We ran DFT (r2SCAN) on orthorhombic Ca4CoNi3O4 [Fmmm] (remark: doubtful: it includes the strain energy of another functional's geometry) and found that its alloy formation enthalpy from the P42/mmc parent compounds CaNiO and CaCoO is 9.615 meV per atom.